DFT results

r2SCAN gives Hf2Zr3O10 (#44) an E_form of -3.71 eV atom⁻¹.